Computed values

Compound	Case	Theory	Remark	Increase in resistance-area product over the clean boundary [fΩ m²]	Areal resistance [fΩ m²]	Average probability of electron reflection [%]	Landauer conductance per unit cross-sectional area [×10¹⁵ S/m²]
tin at a Σ3 (112)[11̄0] symmetrical tilt grain boundary in face-centered cubic iridium	dopant on Ir site, 1.38 dopant atoms/nm²	PBEsol + SOC + Landauer transport	the same calculation in r2SCAN missed its lab check on pure metals' clean boundaries; may not be converged	0.053	0.655	55.4	0.8467
Si at the Σ5 (310)[001] symmetric tilt grain boundary in bcc W	interstitial, 1.26 solute atoms per nm²	LAK + Landauer transport	the same calculation in r2SCAN missed its lab check on pure metals' clean boundaries; may not be converged	0.050	1.33	50.5	0.3787